First-principles data

Gd2Pd4Si3Ge in Amm2 / SevenNet-0 (machine-learned potential) / polycrystalline shear modulus in the Voigt-Reuss-Hill approximation: 34.58 GPa / VRH Young's modulus: 94.76 GPa / maximum phonon frequency at Γ (simulation cell): 403.2 1/cm / E_mix (ref. GdPd2Si2 and GdPd2Ge2, both I4/mmm): -10.23 meV per atom / VRH Poisson's ratio: 0.370 / longitudinal sound velocity v_l (polycrystalline): 4.482 km s⁻¹
Fe6SiGe2 in P-62m / SevenNet-0 (machine-learned potential) / polycrystalline shear modulus in the Voigt-Reuss-Hill approximation: 42.74 GPa / VRH Young's modulus: 116.5 GPa / C11: 185.0 GPa / C12: 114.1 GPa / C13: 117.1 GPa / C33: 202.5 GPa